Simulation summary

Calculations on the (0001) surface of Ni2Te in P-3m1 (no spin) with DFT-LDA yield a work function of 4.28 eV. With r²SCAN, we obtain for PdSiZr in No. 62 a crystallographic density D_x of 7.61 g cm⁻³, an energy relative to competing phases of -110 meV per atom, a cohesive energy per atom of 5.86 eV per atom and a density of states at the Fermi level of 0.07 per eV per atom. Calculations on YAG (Al₅O₁₂Y₃) with r²SCAN yield an energy of the self-trapped electron level below the conduction band edge of 1.03 eV and an E_ST (electron) of 0.25 eV. With r2SCAN+rVV10, we obtain for CuNd₅Te₄ in No. 87 a shear modulus of 32 GPa and an E-modulus of 83 GPa. With r2SCAN+rVV10, we obtain for the (101) surface plane of chalcopyrite AgAlSe₂ in No. 122 a surface energy γ of 0.54 J m-2. With r²SCAN, we obtain for the (100) surface of KZnPO4 in P21 an E_vac − E_VBM of 5.56 eV. Calculations on the (100) surface plane of Ge₃Pd₅Sc₂ in No. 36 with r²SCAN yield a surface energy γ of 1.35 J m-2. With r²SCAN, we obtain for the (112) surface plane of FePTa in No. 62 (no spin) a surface energy γ of 2.44 J m-2.